Computed values

Task: estimate the SevenNet-0 (machine-learned potential) result for B(i) (q = 0) in Hf6PtIn2 in No. 189 (27-atom cell, chemical potentials of the pure elements).
Answer: ΔEf 0.00 eV

Task: estimate the LDA result for V(Sr) (q = 0) (site 1 of 2) in Sr2CaSnTe4 in No. 10 (supercell of 32 atoms).
Answer: M_tot per cell 0.002 μB and largest single-site spin moment (m_max) 0.000 μB

Task: estimate the r2SCAN result for V(Ga) (q = 0) in InGaAl3P5 in No. 1 (40-atom cell, chemical potentials of the pure elements) (remark: doubtful: the cells may be in different spin or electronic states, so their differences needn't come from the stated change).
Answer: ΔEf 5.08 eV

Task: estimate the PET-OMat-S (machine-learned potential) result for Y(Pd) (q = 0) (next to 3 Tl and 6 Y) in YPdTl in No. 157 (27-atom cell, chemical potentials of the pure elements).
Answer: ΔEf 3.04 eV